Simulation summary

## LiZrRuBi (F-43m)
DFT (PBEsol) results
calculated bandgap energy: 0.51 eV

## PtCo2Cu3 (P-6m2)
PBEsol+SOC results
DOS within ~0.2 eV of E_F: 0.919 states/eV per atom
largest on-site spin moment: 1.694 μB
maximum absolute site-resolved orbital moment m_orb: 0.080 μB

## orthorhombic PdRh3Co6 (No. 38)
r2SCAN meta-GGA results
DOS within ~0.4 eV of E_F: 1.013 states/eV per atom
electron spin polarization in an energy window around E_F: -47.43 %
largest on-site spin moment: 2.030 μB

## orthorhombic Ru3CoNi2 (No. 47)
r2SCAN meta-GGA results
magnetic moment per atom: 0.52 Bohr magnetons per atom

## orthorhombic InAl3P2As2 (No. 35)
r2SCAN meta-GGA results
lowest optical-branch frequency at the BZ center (negative for an imaginary mode): 86.14 cm⁻¹
κ_l,avg (300 K): 28.02 W m⁻¹ K⁻¹
Tr(κ_L)/3 at 300 K with zero isotopic mass variance: 28.08 W m⁻¹ K⁻¹

## cubic Rh3Sn (No. 221)
rSCAN results
volume per atom: 15.1 A^3/atom

## tetragonal CuIn3Sb2S2 (No. 115)
DFT (PBEsol) results
volume per atom: 27.1 A^3/atom

## In6AlP5As2 (R3m)
HSE06 hybrid DFT results
calculated E_g (direct): 1.151 eV
hole effective mass (harmonic mean over directions): 0.221 m_0